DFT results

Calculations on cubic perovskite BaTiO3 (+5.4% [110]/[001] shear strain) with mBJ (remark: doubtful) yield a reciprocal of the direction-averaged inverse hole effective mass of 0.667 m_0.